Simulation summary

Task: estimate the PBEsol on HSE06 geometries result for a pair made of Al-site Hf and a missing Al atom in wurtzite AlN [No. 186] (charge 0, spin 1, about Cs symmetry, nucleus: N with 2 Al at 1.81 Å and 1 Hf at 1.95 Å, 3.31 Å from the atom with the most spin).
Answer: isotropic ¹⁴N hyperfine coupling a 2.28 MHz, axial ¹⁴N hyperfine coupling b (A∥ = a + 2b) 1.77 MHz, quadrupole coupling eQVzz/h of ¹⁴N -1.39 MHz and net spin on the atom (in its Voronoi cell) 0.084 electrons